SiH2(NHtBu)2 adsorbed on bare Mo(110), coverage 0.65 per nm², intact; r²SCAN+rVV10 (remark: at best metastable, as a reacted form is lower in r2SCAN+rVV10); shortest Si-Mo bond length between adsorbate and surface 2.49 angstrom; shortest N-Mo bond length between adsorbate and surface 2.51 angstrom; shortest H-Mo bond length between adsorbate and surface 1.83 angstrom; maximum adsorption-induced Si–H bond length change 0.200 angstrom; maximum adsorption-induced Si–N bond length change 0.086 angstrom; maximum adsorption-induced C–N bond length change 0.034 angstrom